Simulation summary

Task: estimate the DFT-PBEsol result for MgZn3O4 [P3m1] (-2% biaxial strain in the (0001) plane).
Answer: strain normal to the (0001) plane 2.033 %

Q: What does DFT (LDA) give for AsIn₃P₂ [P3m1] (biaxial ε∥ = +1%, (0001) plane)?
A: The strain normal to the (0001) plane is -0.553 %.

Q: What does DFT-PBE give for Al₂GaO₆Y [R32] (biaxial ε∥ = +2%, (0001) plane)?
A: The strain normal to the (0001) plane is -1.381 %.

Task: estimate the rev-vdW-DF2 result for GeBiGaTe4 [R3m] (-1% biaxial strain in the (0001) plane).
Answer: strain normal to the (0001) plane 1.185 %

Q: What does DFT-PBEsol give for O3-NaScO2 [R-3m] (+3% biaxial strain in the (0001) plane)?
A: The strain normal to the (0001) plane is -1.383 %.

Task: estimate the DFT-PBEsol result for Ni₇Si₄ [P6̄m2] (biaxial ε∥ = -0.5%, (0001) plane).
Answer: strain normal to the (0001) plane 0.326 %

Task: estimate the DFT-PBE result for TaNbC2 [P-6m2] (-0.75% biaxial strain in the (0001) plane).
Answer: strain normal to the (0001) plane 0.269 %

Task: estimate the DFT-PBEsol result for C₂Na₂Pd [P3̄m1] (biaxial ε∥ = -1%, (0001) plane).
Answer: strain normal to the (0001) plane 0.092 %

Q: What does DFT-PBEsol give for Nb5P6 [P63/mcm] (+0.75% biaxial strain in the (0001) plane)?
A: The strain normal to the (0001) plane is -0.568 %.

Q: What does DFT-PBEsol give for C₂Hf₂SiZr [P3m1] (biaxial ε∥ = -3.6%, (0001) plane)?
A: The strain normal to the (0001) plane is 2.771 %.

Task: estimate the rev-vdW-DF2 result for Ge2SbGaTe5 [P3m1] (+1.5% biaxial strain in the (0001) plane).
Answer: strain normal to the (0001) plane -1.878 %

Task: estimate the DFT-PBEsol result for α-titanium aluminum carbide 312 (biaxial ε∥ = -0.75%, (0001) plane).
Answer: strain normal to the (0001) plane 0.360 %

Task: estimate the PBE+D3(BJ) result for VSn2S3Se3 [P3m1] (-3% biaxial strain in the (0001) plane).
Answer: strain normal to the (0001) plane 2.490 %

Q: What does DFT-PBEsol give for AlGaInP₃ [P3m1] (biaxial ε∥ = +1%, (0001) plane)?
A: The strain normal to the (0001) plane is -0.530 %.

Q: What does rev-vdW-DF2 give for As₂Ge₂Te₅ [P3̄m1] (biaxial ε∥ = -0.8%, (0001) plane)?
A: The strain normal to the (0001) plane is 0.807 %.

Q: What does DFT-PBEsol give for BiIn₅Sb₄ [R3m] (biaxial ε∥ = +0.8%, (0001) plane)?
A: The strain normal to the (0001) plane is -0.506 %.

Q: What does PBE+D3(BJ) give for Mo₂Re₂S₇Se [P3m1] (biaxial ε∥ = +3%, (0001) plane)?
A: The strain normal to the (0001) plane is -1.666 %.

Q: What does rev-vdW-DF2 give for CdCl2-type nickel(II) chloride (biaxial ε∥ = -2%, (0001) plane)?
A: The strain normal to the (0001) plane is 1.367 %.

Task: estimate the DFT-PBE result for P₂S₃Ti₃ [P6̄2m] (biaxial ε∥ = -0.5%, (0001) plane).
Answer: strain normal to the (0001) plane 0.284 %

Task: estimate the DFT-PBEsol result for K4ZnP2 [R-3m] (+1.5% biaxial strain in the (0001) plane).
Answer: strain normal to the (0001) plane -0.508 %

Q: What does DFT-PBEsol give for BiLi₂NbO₆ [R3] (biaxial ε∥ = -2%, (0001) plane)?
A: The strain normal to the (0001) plane is 0.829 %.

Task: estimate the DFT (LDA) result for AsGaInP [R3m] (biaxial ε∥ = +2.4%, (0001) plane).
Answer: strain normal to the (0001) plane -1.281 %

Task: estimate the DFT (LDA) result for Ba₃O₉SrTa₂ [P3̄m1] (biaxial ε∥ = -3%, (0001) plane).
Answer: strain normal to the (0001) plane 4.245 %

Q: What does DFT (r2SCAN) give for GeO₆SnZn₂ [R3] (biaxial ε∥ = +1.5%, (0001) plane)?
A: The strain normal to the (0001) plane is -1.154 %.